Compound  Symmetry  System  Method  Remark  Result
cubic calcium difluoride  -  complex formed by La incorporated on the Ca sublattice and Y incorporated on the Ca sublattice  HSE06  the host may rearrange around La_Ca–Y_Ca(0); the host may rearrange around La_Ca–Y_Ca(-1)  charge-state transition level (-1/0) referenced to the VBM 8.57 eV; charge-state transition level (-1/0) under the CBM 0.88 eV
Ca2GeO4  Pnma  Sb on Ge's site  HSE06  -  charge-state transition level (0/+1) referenced to the VBM 3.59 eV; charge-state transition level (0/+1) under the CBM 1.90 eV; charge-state transition level (-1/0) referenced to the VBM 4.02 eV; charge-state transition level (-1/0) under the CBM 1.48 eV